Task: estimate the r2SCAN+rVV10 result for an orthorhombic NaPtGa2(101) slab (Pnma).
Answer: work function 3.2 eV

Task: estimate the DFT (r2SCAN) result for an orthorhombic Nb7O8(010) slab (Cmmm).
Answer: work function 3.0 eV

Task: estimate the DFT (r2SCAN) result for an orthorhombic UTaN3(121) slab (Pnma).
Answer: work function 4.1 eV

Task: estimate the DFT (r2SCAN) result for an orthorhombic Y2Si3(010) slab (Cmcm).
Answer: work function 2.6 eV